r²SCAN+rVV10 predicts that C₁₉H₁₆ClNO [P1̄, triclinic] has a hole effective mass along a direction 6° from [101] of 0.87 m_0, a hole effective mass along a direction 22° from [111̄] of 4.4 m_0 and a hole effective mass along a direction 20° from [11̄0] of 7.1 m_0.
r²SCAN predicts that Hf₃Au₄Sn₄ [I4̄2m, tetragonal] has an ab-plane hole mass of 0.30 m_0.
r²SCAN predicts that Sr₃TeO₄I₂ [Amm2, orthorhombic] has an effective hole mass parallel to b of 1.9 m_0, an a-axis hole mass mh,a of 3.5 m_0 and a mh* (∥ c) of 29 m_0.
r²SCAN+U+rVV10 predicts that KCo₂PdCl₈ [P1̄, triclinic] has a hole effective mass along a direction 21° from [11̄1̄] of 1.5 m_0, a hole effective mass along a direction 22° from [110] of 4.2 m_0 and a hole effective mass along a direction 8° from [11̄1] of 4.9 m_0.
r²SCAN+rVV10 predicts that In(TeO₃)Cl [P2₁/c, monoclinic] has an effective hole mass parallel to b of 2.4 m_0, a hole effective mass at 3° from the c* axis of 5.3 m_0 and a hole eff. mass (3° from a) of 21 m_0.
r²SCAN+U+rVV10 predicts that LiMnCl₄ [P1̄, triclinic] has a hole effective mass along a direction 28° from [101] of 1.6 m_0, a hole effective mass at 19° from the normal to the ac plane of 6.7 m_0 and a hole effective mass along a direction 17° from [101̄] of 14 m_0.
r²SCAN+U gives NiCoCm2O6 [R-3] an ab-plane hole mass of 0.82 m_0 and a mh* (∥ c) of 0.99 m_0.
r²SCAN+rVV10 predicts that TlTbMgBr₆ [P3̄1c, trigonal] has an ab-plane hole mass of 1.0 m_0 and a mh* (∥ c) of 0.67 m_0.
r²SCAN+rVV10 predicts that KPb₂ScCl₈ [P2/m, monoclinic] has a hole effective mass at 15° from the c* axis of 0.89 m_0, a hole eff. mass (15° from a) of 2.4 m_0 and an effective hole mass parallel to b of 4.1 m_0.
r²SCAN gives K₂TlPaF₈ [I4̄m2, tetragonal] an ab-plane hole mass of 2.7 m_0.
r²SCAN+rVV10 predicts that MnAl₂Te₄ [P4̄2m, tetragonal] has an ab-plane hole mass of 0.50 m_0 and a mh* (∥ c) of 1.4 m_0.
r²SCAN+rVV10 gives GdYBr₆ [C2, monoclinic] an effective mass of holes along c* of 0.69 m_0, an a-axis hole mass mh,a of 3.2 m_0 and an effective hole mass parallel to b of 4.8 m_0.
r²SCAN+rVV10 gives Rb2NiPt2S4 [Fmmm] a mh* (∥ c) of 1.3 m_0, an a-axis hole mass mh,a of 1.8 m_0 and an effective hole mass parallel to b of 3.1 m_0.
r²SCAN+rVV10 predicts that AgAsSe₂ [R3̄, rhombohedral] has an ab-plane hole mass of 1.5 m_0 and a mh* (∥ c) of 1.4 m_0.
r²SCAN+rVV10 predicts that BaMgS₂ [Pmmn, orthorhombic] has an effective hole mass parallel to b of 0.57 m_0, an a-axis hole mass mh,a of 1.0 m_0 and a mh* (∥ c) of 1.2 m_0.
r²SCAN predicts that YTaON₂ [Pnma, orthorhombic] has an a-axis hole mass mh,a of 0.18 m_0, a mh* (∥ c) of 0.55 m_0 and an effective hole mass parallel to b of 14 m_0.
r²SCAN+rVV10 gives C₁₄H₁₉N₇ [P1̄, triclinic] a hole effective mass along a direction 22° from [101̄] of 6.6 m_0, a hole effective mass along a direction 13° from [101] of 15 m_0 and a hole effective mass along a direction 19° from [11̄0] of 28 m_0.
r²SCAN+rVV10 predicts that Tl₂BiAuBr₆ [P1, triclinic] has a hole effective mass along a direction 10° from [110] of 0.70 m_0, a hole effective mass along a direction 13° from [101] of 2.8 m_0 and a hole effective mass along a direction 6° from [011] of 4.1 m_0.
r²SCAN+rVV10 predicts that Tl₃GdI₆ [C2, monoclinic] has an effective hole mass parallel to b of 0.50 m_0, a mh at 4° to the (100) plane normal of 0.60 m_0 and an effective mass of holes at 4° to the c-axis of 1.4 m_0.
r²SCAN+rVV10 predicts that CaAg₂SnSe₄ [I222, orthorhombic] has a mh* (∥ c) of 0.21 m_0, an a-axis hole mass mh,a of 0.39 m_0 and an effective hole mass parallel to b of 1.2 m_0.
r²SCAN gives Ca3InP3 [Pnma] an effective hole mass parallel to b of 0.29 m_0, a mh* (∥ c) of 1.0 m_0 and an a-axis hole mass mh,a of 1.2 m_0.
r²SCAN+rVV10 predicts that C₅H₄O₂N₂ [P2₁, monoclinic] has an effective hole mass parallel to b of 1.4 m_0, an effective mass of holes at 16° to the c-axis of 7.8 m_0 and a mh at 16° to the (100) plane normal of 31 m_0.
r²SCAN predicts that Nb4Rh5As5 [I-4] has an ab-plane hole mass of 3.6 m_0 and a mh* (∥ c) of 1.0 m_0.
r²SCAN predicts that β-magnesium diphosphate [C2/m, monoclinic] has a hole effective mass at 4° from the c* axis of 1.7 m_0, an effective hole mass parallel to b of 2.1 m_0 and a hole eff. mass (4° from a) of 11 m_0.
r²SCAN+rVV10 predicts that Fr2PuBr6 [P-3m1] has a mh* (∥ c) of 1.8 m_0.
r²SCAN+rVV10 gives GaSiTe₃ [P3̄1m, trigonal] an ab-plane hole mass of 0.36 m_0 and a mh* (∥ c) of 1.2 m_0.
r²SCAN gives K₄CuSi₂O₇ [P1̄, triclinic] a hole effective mass along a direction 18° from [110] of 24 m_0.
r²SCAN gives BaSrF₄ [R3̄m, rhombohedral] an ab-plane hole mass of 18 m_0 and a mh* (∥ c) of 18 m_0.
r²SCAN+rVV10 gives C₂₂H₂₄CoN₄O₈ [P1̄, triclinic] a hole eff. mass (6° from a) of 37 m_0.
r²SCAN predicts that ScIrF₆ [R3̄, rhombohedral] has an ab-plane hole mass of 18 m_0 and a mh* (∥ c) of 7.0 m_0.
r²SCAN+rVV10 gives K₂SnBr₄ [P2₁2₁2, orthorhombic] an effective hole mass parallel to b of 0.66 m_0, an a-axis hole mass mh,a of 2.3 m_0 and a mh* (∥ c) of 2.6 m_0.
r²SCAN predicts that Cu₂FeSiS₄ [Pmn2₁, orthorhombic] has an effective hole mass parallel to b of 6.0 m_0, an a-axis hole mass mh,a of 6.0 m_0 and a mh* (∥ c) of 11 m_0.